DFT results

Calculations on orthorhombic NaClO₂F₂ [Cmcm] with r²SCAN shifted to the HSE06 gap yield a n (E ∥ a, λ = 589 nm) of 1.82, a RI at 589 nm (along b) of 1.46 and a refractive index at 589 nm for light polarized along c of 1.64.

With r²SCAN+U+rVV10, we obtain for monoclinic CrCu₅Cl₁₂ [C2/m] a mean Cu Bader volume of 11.0 Å³, a mean Cr Bader volume of 9.0 Å³ and a mean Cl Bader volume of 25.8 Å³.